hybrid DFT (HSE06) predicts that neutral Rh on the La site in LaRhSn5 (P4/mmm) (supercell of 28 atoms) has a density of states within about 0.4 eV of the Fermi level of 0.358 states/eV per atom. rMS-RPBEl gives CaAu2GaGe (P4/nmm) a density of states within about 0.4 eV of the Fermi level of 0.398 states/eV per atom. DFT (r2SCAN) predicts that Hf on a lattice site in fcc Ni (1 out of 27) has a density of states within about 0.4 eV of the Fermi level of 1.139 states/eV per atom, a spin polarisation near the Fermi level of -71.52 % and a largest spin moment on one atom of 0.849 μB. WC predicts that Pt3Au (P4/mmm) has a density of states within about 0.4 eV of the Fermi level of 1.245 states/eV per atom. DFT-PBEsol gives Fe3Al (P4/mmm) a density of states within about 0.4 eV of the Fermi level of 1.028 states/eV per atom, a spin polarisation near the Fermi level of -17.24 % and a largest spin moment on one atom of 2.393 μB. As measured, Fe3Al (Fm-3m) has an ordered moment of 1.46 μB (for Fe, Fe II site, average). r²SCAN+rVV10 gives Ag incorporated on the Pd sublattice in PdNiCuSn (Pmmm) (12.5% Ag-doped) a density of states within about 0.4 eV of the Fermi level of 0.424 states/eV per atom. hybrid DFT (HSE06) gives TaMnIrRh (I-4m2) (remark: doubtful: it relaxed to a cell whose proportions differ from the given one's by over 8%) a density of states within about 0.4 eV of the Fermi level of 0.288 states/eV per atom and a largest spin moment on one atom of 4.348 μB. r²SCAN+rVV10 gives NiBiTe (Pmn21) a density of states within about 0.4 eV of the Fermi level of 0.509 states/eV per atom. DFT (LDA) gives a neutral Sn vacancy (site 1 of 3) in Sn3Ge2 (I-4m2) (supercell of 30 atoms) a density of states within about 0.4 eV of the Fermi level of 0.239 states/eV per atom. DFT (r2SCAN) gives In incorporated on the Si sublattice in ScPd5Si (P4/mmm) (1 out of 4) a density of states within about 0.4 eV of the Fermi level of 0.248 states/eV per atom. hybrid DFT (HSE06) gives LaV6Sn6 (P6/mmm) a density of states within about 0.4 eV of the Fermi level of 0.378 states/eV per atom. DFT (r2SCAN) gives neutral Au on the Sc site (8-fold site) in Sc3Pt2Au (P4/mmm) (supercell of 24 atoms) a density of states within about 0.4 eV of the Fermi level of 0.521 states/eV per atom. MS0 gives Ti2In5 (P4/mbm) a density of states within about 0.4 eV of the Fermi level of 0.623 states/eV per atom. DFT-PBEsol gives neutral Re on the Pu site in PuReB2 (Pnma) (supercell of 32 atoms) a density of states within about 0.4 eV of the Fermi level of 1.196 states/eV per atom, a spin polarisation near the Fermi level of 9.54 %, a net spin moment of the cell of 4.149 μB and a largest spin moment on one atom of 3.992 μB. rev-vdW-DF2 predicts that Li incorporated on the Mg sublattice (next to 2 Ag, 9 Mg and 3 Rh) in Mg3RhAg (C2/c) (1 out of 18) has a density of states within about 0.4 eV of the Fermi level of 0.403 states/eV per atom. r²SCAN+SOC predicts that a neutral N interstitial in LaZrN2 (R-3m) (supercell of 28 atoms) has a density of states within about 0.4 eV of the Fermi level of 0.237 states/eV per atom. hybrid DFT (HSE06) gives Hf substituting for Zr (8-fold site) in Zr5Pb3 (P63/mcm) (10% Hf) a density of states within about 0.4 eV of the Fermi level of 0.444 states/eV per atom. DFT (r2SCAN) gives S incorporated on the Se sublattice in a sheet of Ta2BSe2 (1 out of 14) a density of states within about 0.4 eV of the Fermi level of 0.302 states/eV per atom. DFT-PBEsol gives a neutral Ga vacancy in La4GaSb (C2/c) (supercell of 24 atoms) a density of states within about 0.4 eV of the Fermi level of 1.175 states/eV per atom. r²SCAN+rVV10 gives Sr2Zn7Al (P-4m2) a density of states within about 0.4 eV of the Fermi level of 0.434 states/eV per atom. MS1 gives neutral Ta on the W site in TaWS4 (Pmmn) (supercell of 24 atoms) a density of states within about 0.4 eV of the Fermi level of 0.460 states/eV per atom. DFT (LDA) gives Y6BiO12 (R-3) (remark: doubtful: a reported test of magnetic order or of stability may not show what is said of it) a density of states within about 0.4 eV of the Fermi level of 0.565 states/eV per atom. HISS predicts that a neutral Al interstitial in Al4NAs3 (C2) (supercell of 48 atoms) has a density of states within about 0.4 eV of the Fermi level of 0.056 states/eV per atom. DFT-PBEsol gives W2GeSi3 (P21/m) a density of states within about 0.4 eV of the Fermi level of 0.163 states/eV per atom, a shear modulus (Hill average) of 186.0 GPa, a Young's modulus (Hill average) of 435.9 GPa, a Poisson's ratio (Hill average) of 0.172, a longitudinal speed of sound in a polycrystal of 6.666 km/s and a transverse speed of sound in a polycrystal of 4.196 km/s. DFT (r2SCAN) predicts that a neutral Ca-on-Mg antisite (site 4 of 5) in CaMg14Zr (P4/mmm) (32-atom cell) has a density of states within about 0.4 eV of the Fermi level of 0.559 states/eV per atom. DFT-PBEsol predicts that Ta4V3C7 (R-3m) has a density of states within about 0.4 eV of the Fermi level of 0.437 states/eV per atom, a shear modulus (Hill average) of 220.0 GPa, a Young's modulus (Hill average) of 539.8 GPa, an elastic constant C11 of 614.8 GPa, an elastic constant C12 of 164.9 GPa and an elastic constant C13 of 210.9 GPa. r²SCAN+D3(BJ)+SOC gives Hf2ZrTaS8 (P2/m) a density of states within about 0.4 eV of the Fermi level of 0.271 states/eV per atom. mBEEF gives a neutral Se interstitial in Ni3GeSe4 (I-42m) (supercell of 32 atoms) (remark: doubtful: the cells may differ in a second way, such as a distortion that only some of them made, so their differences needn't come from the stated change) a density of states within about 0.4 eV of the Fermi level of 0.577 states/eV per atom. DFT (LDA) gives ZrAgIn2 (P4/mmm) a density of states within about 0.4 eV of the Fermi level of 0.404 states/eV per atom. BLYP gives Ta incorporated on the Pd sublattice in B2 PdAl (1 out of 16) a density of states within about 0.4 eV of the Fermi level of 0.346 states/eV per atom. DFT (r2SCAN) gives Hf incorporated on the Y sublattice (next to 2 Pt, 1 S and 3 Se) in Y4PtSe2S (P2/m) (1 out of 16) a density of states within about 0.4 eV of the Fermi level of 0.517 states/eV per atom. DFT (LDA) predicts that Sc3P (Pnma) has a density of states within about 0.4 eV of the Fermi level of 1.147 states/eV per atom.